Calculated properties

* triclinic HfZrTiPd₄As₄ in P1, neutral As vacancy defect (Vac_As) (next to 4 Pd, 2 Ti and 2 Zr), supercell of 33 atoms: WC computed gap between filled and empty levels 0.000 eV
* NbAu3 in P4/mmm, Ag substituting for Au (next to 8 Au and 4 Nb), 1 in 24: r²SCAN+SOC (remark: doubtful: it includes the strain energy of another functional's geometry) substitution energy 0.42 eV
* ScZr2Rh4Zn in R-3m, Hg substituting for Zn, 1 in 4: r²SCAN+rVV10+SOC (remark: doubtful: it includes the strain energy of another functional's geometry) substitution energy 0.49 eV
* Ni in Fm-3m: OFR2 density of states within about 0.4 eV of the Fermi level 1.392 states/eV per atom, spin polarisation near the Fermi level -69.30 %, largest spin moment on one atom 0.634 μB [experiment: ordered moment 0.6 μB (fcc, for Ni, 0 K, neutron diffraction)]